First-principles data

Zr<sub>3</sub>Rh<sub>2</sub>PtZn<sub>3</sub> (space group P-62m) | r2SCAN | L* 79 | a* -2 | b* coordinate in CIELAB colour space 1 | chroma C* 3
BaMg<sub>2</sub>Sn<sub>2</sub> (space group P4/nmm) | r2SCAN | L* 75 | a* -3 | b* coordinate in CIELAB colour space -7 | chroma C* 8
Sr<sub>2</sub>Ni<sub>2</sub>Zn (space group C2/c) | r2SCAN | L* 78 | a* 2 | b* coordinate in CIELAB colour space 5 | chroma C* 6
Cu3Ag4 (space group I4/mmm) | r2SCAN | L* 91 | a* 4 | b* coordinate in CIELAB colour space 10 | chroma C* 11
HfNiAl<sub>3</sub> (space group Pnma) | r2SCAN | L* 77 | a* 2 | b* coordinate in CIELAB colour space -1 | chroma C* 2
CoRuGaAl (space group F-43m) | r2SCAN | L* 76 | a* 0.00 | b* coordinate in CIELAB colour space 8 | chroma C* 8
Y<sub>2</sub>Pt<sub>4</sub>Ga<sub>3</sub>Sn (space group P-4m2) | r2SCAN | L* 77 | a* 0.00 | b* coordinate in CIELAB colour space 8 | chroma C* 8
YIr<sub>2</sub>GaSi (space group P4/nmm) | r2SCAN | L* 75 | a* 6 | b* coordinate in CIELAB colour space -5 | chroma C* 7